{"formula": "ZnAuPd", "sg": "I4mm, tetragonal", "case": "+2.25% equibiaxial strain in (001), other strain components zero", "xc": "PBEsol", "remark": "without LO-TO splitting", "highest-frequency Γ mode without LO–TO splitting [1/cm]": 182}
{"formula": "Cd3Be2Te5", "sg": "I-4m2, tetragonal", "xc": "PET-OMat-S (machine-learned potential)", "remark": "without LO-TO splitting", "highest-frequency Γ mode without LO–TO splitting [1/cm]": 436}
{"formula": "Mo2TaN3", "sg": "R32, rhombohedral", "xc": "LDA (VWN)", "electronic density of states near the Fermi level (within about 0.2 eV) [states/eV per atom]": 0.513}
{"formula": "Au2B", "sg": "P63/mmc", "xc": "PBEsol", "electronic density of states near the Fermi level (within about 0.2 eV) [states/eV per atom]": 0.331, "direction-averaged Drude plasma frequency [eV]": 6.663, "unscreened plasma energy in the basal plane [eV]": 6.111, "Drude plasma energy ħω_p along the c axis [eV]": 7.650, "⟨ρλ⟩ (orientational average) [10⁻¹⁶ Ω m²]": 9.972, "in-plane ρ0 × λ (⊥ c) [10⁻¹⁶ Ω m²]": 10.89}
{"formula": "GaZn2Eu2Ca", "sg": "I4mm, tetragonal", "xc": "PBEsol+U", "electronic density of states near the Fermi level (within about 0.4 eV) [states/eV per atom]": 0.629, "spin polarization P close to the Fermi level [%]": 5.02, "maximum site-projected spin moment [Bohr magnetons]": 6.756}
{"formula": "BiCa4TeSBr", "sg": "I-4m2, tetragonal", "xc": "HSE06", "calculated E_gap [eV]": 1.90}
{"formula": "Sr4BrCl7", "sg": "P-43m", "xc": "PET-OMAD-S (machine-learned potential)", "atomic volume [Å3/atom]": 28.1}
{"formula": "ZnCd5Se4Te2", "sg": "P3m1, trigonal", "xc": "r2SCAN", "atomic volume [Å3/atom]": 29.9}
{"formula": "Ga3AlNAs3", "sg": "Pm", "xc": "MACE-MPA-0+D3(BJ) (machine-learned potential)", "remark": "without LO-TO splitting", "highest-frequency Γ mode without LO–TO splitting [1/cm]": 443}
{"formula": "PtHf2S6", "sg": "P-3m1, trigonal", "case": "uniaxial ε_[11-20] = +2%, ε⊥ = 0", "xc": "rVV10", "calculated Eg^dir [eV]": 1.291}
{"formula": "MgCdPbZnSe4", "sg": "I-4", "case": "-1% uniaxial strain along [110]", "xc": "r2SCAN", "lowest optical-branch frequency at the BZ center (negative for an imaginary mode) [1/cm]": 40.96, "relative permittivity εr (electronic contribution, averaged over directions)": 6.284, "direction-averaged n(0)": 2.507}
{"formula": "Na2CsSb", "sg": "R3m, rhombohedral", "xc": "revTPSS", "remark": "doubtful: it includes the strain energy of another functional's geometry", "formation energy from the elements [eV/atom]": -0.42}
{"formula": "Al2RuTi", "sg": "F-43m, cubic", "xc": "HSE06", "c44 [GPa]": 130.6, "νH": 0.344}
{"formula": "Y4SbS3", "sg": "Cmmm, orthorhombic", "xc": "HSE06", "remark": "without LO-TO splitting", "highest-frequency Γ mode without LO–TO splitting [1/cm]": 315}
{"formula": "PdNiPt8", "sg": "P4/m, tetragonal", "case": "-1.6% (001) biaxial strain", "xc": "HSE06", "remark": "doubtful", "strain energy [meV per atom]": 7.001, "avg. in-plane stress (+ = tension) [GPa]": -4.445}
{"formula": "BiMg2Sr4AsSb2", "sg": "Pm, monoclinic", "xc": "PBEsol", "atomic volume [Å3/atom]": 31.9}